Computed values

With rev-vdW-DF2, we obtain for atomic B on the Al-terminated γ-TiAl(110) surface (indices of the four-atom cell, 1.5 B atoms/nm², most stable site) a height of B above the clean surface's top atoms of 0.30 Å, a distance from B to the nearest Al of 2.12 Å, a distance from B to the nearest Ti of 2.13 Å and a Bader charge of B of -1.89 e.
Calculations on the transition state for diffusion of B into the N-terminated ε-TaN(10-11) surface (between the most favorable on-surface site and the most favorable site in the first 2.15 Å below the surface, 1.2 B atoms/nm²) with rev-vdW-DF2 (remark: the saddle leads to a state with a displaced host atom) yield a height of B above the clean surface's top atoms of -2.00 Å, a distance from B to the nearest N of 1.45 Å, a distance from B to the nearest Ta of 2.11 Å and a Bader charge of B of -0.11 e.